Formula  Space group  System  Method  Work function [eV]
(110)-oriented Fe4Ni surface  I4/m  4.5 Å thick  PBE  4.04